DFT results

Calculations on Sr2Cu2CoO5 in C2 with r2SCAN yield a maximum local spin moment of 2.150 μ_B.

With HSEsol, we obtain for ellisite (Tl$_{3}$AsS$_{3}$) in R3m a calculated min. direct gap of 1.653 eV.